Simulation summary

4 layers of GaS stacked AbbA CaaC AbbA BaaB (anion sites in capitals) (stacking notation starts at the bottom, capitals mark anions) was studied in r2SCAN+rVV10, where its in-plane lattice parameter a constrained to the monolayer value equals 3.576 angstrom.
the reaction Ti(N(CH3)2)2Cl2* → Ti(N(CH3)2)Cl2* + N(CH3)2* on Al-terminated Al3Ti(110) precovered with 5.0 C2H5 per nm² (1.4 nm² surface supercell) was studied in rev-vdW-DF2 (remark: the barrier may be too high, as the path starts above the reactants' lowest state; the saddle has no imaginary mode on a rigid slab; the program warned about an electronic state; the layer rearranges into a higher form than its reference, and a lower one may exist), where its TS Ti···N distance (bond cleavage) equals 3.13 angstrom and its ΔZPE‡ (forward) equals 0.02 eV.
The band of the O-H stretch of hydrogen-bonded OH bonded to two Al (the lower in wavenumber of 2 such; one mode per cell) at the reacting site before the step O-H* + HfCl4 → O-HfCl3* + HCl on amorphous Al<sub>2</sub>O<sub>3</sub> slab bearing 7.2 OH per square nanometer of surface (1.1 nm² supercell) was studied in PBEsol (remark: one small patch, and a learned potential made the glass; other bonds also changed, which the equation doesn't show), where its average length of the bonds undergoing the stretching vibration equals 1.004 angstrom.
V_Si near the interface of SiO<sub>2</sub> on strain-relaxed Si<sub>0.25</sub>Ge<sub>0.75</sub>(001) (1.0 Å into the Si0.25Ge0.75 from interface 1, at a site bonded to 1 Ge + 1 O + 2 Si) was studied in HSE06 (remark: one site in one model), where its total spin moment in charge state -1 equals 1 μB, its d<sub>min</sub>(O-Si) across the vacancy, q = -1 equals 1.66 angstrom and its largest Hirshfeld atomic magnetic moment, on Si, in charge state -1 equals 0.53 μB.
Within r2SCAN+rVV10, a free-standing (111) film of 6 cation layers cut from monoclinic (P21/c) ZrO2 (bare, doped with 2 Y for Zr and 1 O vacancy per 49 Å² cell, dopants in the second cation layer) (remark: not checked against measurements) is found to have an average effective coordination number of Y of 6.6, an average nearest-neighbor bond length of Y of 2.298 angstrom, an average q<sub>Bader</sub>(Y) of 2.25 e, a closest Y···Y contact distance of 3.54 angstrom, a shortest Y–V_O distance of 3.55 angstrom and a mean change in the vectors of bonds distant from the dopant sites of 0.05 angstrom.
An O atom (bonded to 1 Si at 1.63 Å, 1 Hf at 2.07 Å and 1 Zr at 2.29 Å; 2.3 Å from the defect's centre; 0.3 Å into the amorphous SiO2 from the SiO2/Hf0.5Zr0.5O2 interface nearest the channel's lower face) at an O vacancy (charge 0; 0.1 Å into the amorphous SiO2 from the SiO2/Hf0.5Zr0.5O2 interface nearest the channel's lower face) in a stack of film of Hf<sub>0.5</sub>Zr<sub>0.5</sub>O<sub>2</sub> on SiO<sub>2</sub>-covered Si(001) was studied in r2SCAN ΔSCF on HSE06 geometries (remark: atoms' shifts narrowly missed their lab check; one small model of the interface), where its O 1s core-level shift relative to the mean binding energy inside the defect-free amorphous SiO<sub>2</sub> on the channel's upper face equals -0.36 eV.
Within PBEsol, migration of the La<sub>Sc</sub>–Va<sub>Sc</sub> pair in cubic Sc<sub>2</sub>O<sub>3</sub> (path: the lowest for long-range travel, charge -3) (remark: not checked against measurements) is found to have an E<sub>m</sub> of 2.61 eV.
Within RPBE ΔSCF on r2SCAN+rVV10 geometries, a C atom (bonded to H, O and 2 C; C-O 1.44 Å, C-C 1.51 Å; one of 3 alike) of intact adsorbed Ti(OiPr)4 on bare Cu(111) (coverage 0.67 per nm²) (remark: its lab check passed, but had no case like this) is found to have a C 1s binding energy (referenced to the Fermi level, calibrated to one measured line) of 286.39 eV.
A Sn–vacancy defect pair (SnIn–VIn) in CuAu-I ordered InGaAs<sub>2</sub> (chemically ordered alloy, most stable configuration at every charge state) was studied in r²SCAN (remark: the spin is unsure; not checked against measurements), where its relaxation volume in charge state 0 equals -23.2 Å^3, its strain derivative of the formation energy in charge state 0 under tensile biaxial strain in the (001) plane equals 161 meV/%, its min. dE_f/dε over orientations (uniaxial stress ∥ [100], tetragonal cell, tensile ε > 0, q = 0) equals 62 meV/% and its max. dE_f/dε over orientations (uniaxial stress ∥ [100], tetragonal cell, tensile ε > 0, q = 0) equals 96 meV/%.
The reaction Ni(NMe3)* + NMe3(g) → Ni(NMe3)2* at the added Ni atom (originally bonded to 4 Cl) on NiCl<sub>2</sub>(10-14) carrying one additional NiCl<sub>2</sub> formula unit (surface unit cell of 1.44 nm²) was studied in ωB97M-V//r2SCAN+rVV10 (remark: not checked against measurements), where its reaction energy of the ligand's uptake equals -0.87 eV.
the cleavage of adsorbed Ni(CH<sub>2</sub>CHCH<sub>2</sub>)<sub>2</sub> to adsorbed Ni(CH<sub>2</sub>CHCH<sub>2</sub>)(CH<sub>2</sub>CCH<sub>2</sub>) plus adsorbed H on Ni-terminated δ-Ni<sub>2</sub>Si(100) (b < a < c) precovered to 22.9 Ni per nm² (1.05 nm² surface supercell) was studied in r2SCAN+rVV10//rev-vdW-DF2 (remark: the same calculation in rev-vdW-DF2 missed its lab check on clean surfaces' barriers; may include the slab's own magnetism; the program warned about an electronic state; the clean surface was searched harder than the layer; only an estimate, as no saddle converged; it binds differently on the clean surface), where its E<sub>TS</sub>(covered) − E<sub>TS</sub>(clean), both relative to the gas phase equals -0.47 eV.
An O atom (bonded to 1 In and 2 Ga at 1.81 to 2.10 Å) in amorphous indium gallium zinc oxide with an atomic ratio of In:Ga:Zn = 3:2:1 (defect-free, melt-quenched sample 3) was studied in r²SCAN (remark: such values missed their lab check; a learned potential made the glass), where its ¹⁷O NMR quadrupolar coupling parameter C_Q equals 5.49 MHz and its asymmetry parameter of the nuclear quadrupole interaction equals 0.68.
Within collision theory for hard spheres 5 Å across, the gas-phase abstraction NbH3Cp2 + Cl → NbH2Cp2 + HCl (remark: not checked against measurements; no saddle was found, and the real rate may be far lower; the pair may lose H2 instead) is found to have an upper-bound log₁₀[k<sub>∞</sub>(100 °C)/(cm³ molec⁻¹ s⁻¹)] of -9.4, an upper-bound log₁₀[k<sub>∞</sub>(200 °C)/(cm³ molec⁻¹ s⁻¹)] of -9.3, an upper-bound log₁₀[k<sub>∞</sub>(300 °C)/(cm³ molec⁻¹ s⁻¹)] of -9.3 and an upper-bound log₁₀[k<sub>∞</sub>(400 °C)/(cm³ molec⁻¹ s⁻¹)] of -9.3.
Within r²SCAN, an unsupported (010) film with a thickness of 1.24 nm, made of TiSi<sub>2</sub> [Fddd, #70] (18-atomic-layer slab, a shortest and c longest, Si termination on both sides, each cut 0.72 Å above the next Ti plane, ordered Cl overlayer adsorbed on the top side at a coverage of 4.9 atoms nm⁻²) is found to have a perpendicular offset Δz of Cl above the highest-lying atom of the film of 1.60 angstrom, a minimum distance between adsorbed Cl and its nearest Ti neighbor of 2.36 angstrom and a minimum distance between adsorbed Cl and its nearest Si neighbor of 2.49 angstrom.
A C atom (bonded to 3 H and N; C-N 1.44 Å) of intact adsorbed Al(NMe2)3 on CoSi<sub>2</sub>(111) (bare, Si-Co-Si termination) (adsorbate coverage of 0.91 per nm²) was studied in RPBE ΔSCF on r2SCAN+rVV10 geometries (remark: not checked against measurements; the hole is probably overscreened in this small cell), where its core-level C 1s binding-energy shift (relative to C bonded to 3 H and N in gaseous Al(NMe2)3, after adding the adsorbate-free surface's work function) equals -0.72 eV.
Within LDA + Landauer transport, the (44-81) twin grain boundary in WC-structured TaN (remark: the same calculation in r2SCAN missed its lab check on pure metals' clean boundaries; a lower structure may exist; sensitive to the cell, as the crystal has few channels) is found to have a resistance-area product of 61.2 fΩ m², an electron reflection coefficient R (mean) of 74.1 % and a Landauer conductance per unit cross-sectional area of 0.01210 ×10¹⁵ S/m².
a bilayer of GaSe-type Ga2SeTe (Te-Ga-Ga-Se from the bottom) on SnSe2 in AbC AccA stacking (stacking sequence read from the bottom up, capital letters denote anions, lattice-matched by strain) was studied in optB86b-vdW (remark: not checked against measurements; rough, as the gap is nearly or fully closed; sensitive to the choice of valence shells), where its interlayer spacing d (between the facing atomic planes) equals 3.167 angstrom.
A Si atom (bonded to 1 H at 1.48 Å and 3 O at 1.62 to 1.64 Å; bonded to the added H; 0.8 Å into the amorphous SiO2 from the interface) at an O vacancy with added H (charge +1; 0.1 Å into the amorphous SiO2 from the interface) in a stack of a-SiO<sub>2</sub>-coated a-InGaZnO<sub>4</sub> (model structure 2) was studied in r2SCAN ΔSCF on HSE06 geometries (remark: atoms' shifts narrowly missed their lab check; one small model of the interface; includes a wider rearrangement of the stack; the frozen core made Si's shifts 12% too large in test molecules), where its Si 2p core-level shift relative to the same atom in the defect-free structure equals -0.10 eV.
Bi on In's site in bixbyite In2O3 [Ia-3] (charge +1, spin 1/2, on the In site with 6 O at a mean 2.19 Å, about C2 symmetry, nucleus: In with 6 O at 2.13 to 2.22 Å, 3.89 Å from the atom with the most spin, mean of 2 alike) was studied in HSE06 (remark: the isotropic part lacks core polarization), where its indium-115 isotropic HFC constant equals 15.6 MHz and its ¹¹⁵In anisotropic HF coupling A<sub>aniso</sub> (A∥ = A<sub>iso</sub> + 2A_aniso) equals 1.23 MHz.
Within r²SCAN, an O atom (bonded to 3 In and 1 Zn at 2.10 to 2.22 Å) in amorphous indium gallium zinc oxide with an atomic ratio of In:Ga:Zn = 2:1:2 (defect-free, melt-quenched sample 5) (remark: such values missed their lab check; a learned potential made the glass) is found to have a ¹⁷O NMR quadrupolar coupling parameter C_Q of -2.58 MHz and an asymmetry parameter of the nuclear quadrupole interaction of 0.06.
the reaction Si3H8* + F* → SiH3SiH2SiH2* + HF* on Si-terminated IrSi(011) (axes b < a < c) precovered with 5.1 F per nm² (1.57 nm² cell) was studied in harmonic transition-state theory on r2SCAN+rVV10//rev-vdW-DF2 (remark: the same calculation in rev-vdW-DF2 missed its lab check on clean surfaces' barriers; the barrier may be too high, as the path starts above the reactants' lowest state; the layer rearranges into a higher form than its reference, and a lower one may exist; only an estimate, as no saddle converged; further bonds break past the saddle), where its 300 °C reverse rate constant per site at unit coverages, log10(k/s⁻¹) equals -4.9.
rearranged F-containing amorphous HfO<sub>2</sub> after adsorption of 5.0 HF/nm² (surface unit cell of 1.20 nm²) was studied in r2SCAN+rVV10 (remark: a rebuilt layer, which a real surface needn't reach; one patch of a glass that a learned potential made), where its mean net atomic charge (Bader) before modification, surface F that gains 1 added H neighbors equals -0.77 e, its post-modification mean Bader charge of surface F bound to 1 added H equals -0.76 e, its mean d(F–Hf) of intact back bonds, pre-modification, surface F receiving 1 added H equals 2.095 angstrom and its average length of the unbroken F–Hf back bonds after surface modification, for surface F atoms with 1 added H attached equals 2.155 angstrom.
tetragonal (P42/nmc) HfO2 with Sc on 6.25% of the cation sites and compensating vacancies on 1.56% of the O sites (clamped to the polar phase's (001) plane at -1% biaxial strain, in its own lowest orientation, one quasi-random Hf30Sc2O63 cell) was studied in r2SCAN+rVV10 (remark: this method missed its lab check), where its relative energy (polar Pca2_1 film = 0) equals 58.2 meV per formula unit.
A B–Ge defect pair (BSi–GeSi) in alpha-quartz SiO<sub>2</sub> (net spin moment: 2 μB for charge +1, 1 μB for charge 0, metastable defect configuration for charge 0) was studied in HISS (remark: one vibration describes it poorly; from an extrapolated curve; such barriers missed their lab check, and real ones can be far lower), where its classical hole-capture energy barrier from the crossing of the configuration-coordinate curves, initial charge 0 equals 0.31 eV and its activation barrier for capture of a hole at charge 0, Marcus model equals 0.23 eV.